HfTaTi₂Se₈ (Cm), neutral selenium self-interstitial, 36 atoms/cell; HSE06+D3(BJ); mean density of states in a window of roughly ±0.4 eV centred on EF: 0.277 states/eV per atom
KAgSe (P4/nmm), neutral silver vacancy defect, 24-atom supercell, referenced to the pure elements; DFT-r2SCAN; defect formation enthalpy ΔHf: 0.73 eV
BaSrSi (F4̄3m), neutral strontium vacancy defect, 24-atom supercell, referenced to the pure elements; DFT-PBEsol (remark: doubtful); defect formation enthalpy ΔHf: 1.95 eV
Mn₆Al₁₁Tl (P1̄), distant pair; HSE03 (remark: not the ground state); mean density of states in a window of roughly ±0.4 eV centred on EF: 0.431 states/eV per atom; spin polarization ratio near the Fermi energy: -25.40 %; total magnetic moment per cell: 38.06 Bohr magnetons; largest single-site spin moment (m_max): 3.714 Bohr magnetons
Sr2CaIr (Pnma); DFT-r2SCAN; E_f: -0.23 eV/atom
SrIrSi (001) surface (P2₁3), 12.9 Å thin film; DFT-HSE06; calculated electronic band gap: 0.00 eV
KNCO (112̄0) surface (R3m), 12.5 Å thin film; BLYP; valence band maximum below the vacuum level: 5.30 eV
LiMgCl₂Br (010) surface (P2₁/m), 5.6 Å thin film; r2SCAN+D3(BJ); electron affinity: 2.11 eV
ordered Cs₀.₅K₀.₅NaTe (C2/m), lead-on-sodium substitution, site fraction 1/8; DFT-r2SCAN; energy of substitution: 2.01 eV
CuSnSb (112̄0) surface (P3m1), 6.1 Å thin film; DFT-PBEsol (remark: doubtful); mean density of states in a window of roughly ±0.2 eV centred on EF: 0.367 states/eV per atom
Hg3ZnS4 (Cm), (010) surface, 10.1 Å film; DFT-HSE06; electron affinity: 4.51 eV
HfTaB4 (P6/mmm), (11-20) surface, 9.3 Å film; DFT-r2SCAN; average nearest-neighbor distance: 2.005 Å; slab thickness between the outermost nuclei: 7.919 Å; shortest interatomic distance: 1.768 Å